Simulation summary

* La8CoIrAu2 (P2/m), 193Ir Mössbauer resonance: DFT-r2SCAN quadrupole splitting (QS) at the Ir site 6.79 mm/s, electric field gradient V_zz at Ir 42.2 ×10²¹ V/m², EFG asymmetry (Ir) 0.51
* BaAu2Zn9 (I41/amd), 197Au Mössbauer resonance: DFT-r2SCAN quadrupole splitting (QS) at the Au site 1.66 mm/s, electric field gradient V_zz at Au 15.4 ×10²¹ V/m², EFG asymmetry (Au) 0.34
* IrSnAs (P21/c), 193Ir Mössbauer resonance: DFT-r2SCAN quadrupole splitting (QS) at the Ir site 0.47 mm/s, electric field gradient V_zz at Ir 2.68 ×10²¹ V/m², EFG asymmetry (Ir) 0.98
* IrCuIn4 (P4/mmm), 193Ir Mössbauer resonance: DFT-r2SCAN quadrupole splitting (QS) at the Ir site -0.20 mm/s, electric field gradient V_zz at Ir -1.33 ×10²¹ V/m², EFG asymmetry (Ir) 0.00